* InGaPAs (space group R3m), -0.5% biaxial strain in the (0001) plane: PBE strain component in the direction normal to (0001) 0.245 %
* WC-type molybdenum mononitride, +1.5% biaxial strain in the (0001) plane: PBEsol strain component in the direction normal to (0001) -0.948 %